formula & symmetry & case & theory & result \\
\hline
AlRuO4 & P21/c & - & hybrid DFT (HSE06) & calculated E$_{gap}$ 1.8 eV \\
Hf1 Mg1 N4 Zr2 & P4$_2$/mmc & - & DFT (r2SCAN) & calculated E$_{gap}$ 0.0 eV \\
AgHg2AlO4 & P-421c & - & r2SCAN+rVV10 & V/N 14 Å³ per atom \\
YSc2Ge6SbTe12 & C2/m & - & DFT (r2SCAN) & theoretical density 5.61 g/cm³; decomposition energy (negative if stable) 53 meV atom⁻¹; cohesive energy of the solid 3.49 eV per atom \\
P1 Ra5 S3 & P2$_1$/m & - & r2SCAN+rVV10 & E$_f$ -1.8 eV per atom \\
Al1 Fe1 Mn2 Zr2 & Cmcm & (1 1 2) facet & DFT (r2SCAN) & surface energy per unit area 2.0 J m⁻² \\
Pt2 Zn1 & P2/m & - & DFT (r2SCAN) & V/N 15 Å³ per atom \\
Al1 Fe1 Ir3 Li1 & P3m1 & neutral missing Li atom (VLi), Li-rich & DFT (r2SCAN) & defect formation enthalpy ΔH$_f$ 2.1 eV \\
Al2 Ge1 P4 Zn1 & I$\bar{4}$2m & - & hybrid DFT (HSE06) & E$_f$ -0.5 eV per atom \\
LaCoGe & P4/nmm & - & DFT (PBEsol) & G-modulus 33 GPa; Young's modulus (Y) 86 GPa \\
Be3 Nb1 Rh4 & P4/mmm & (1 1 2) facet & the study of adsorption in the RPA (on RPBE's orbitals and structures) & E$_{top}$ − E$_{other}$ for CO (RPA, most favorable other site) -0.15 eV \\
Ac1 C2 Ni1 & Pmc2$_1$ & (0 1 0) facet, no spin & DFT (r2SCAN) & electron work function 2.6 eV \\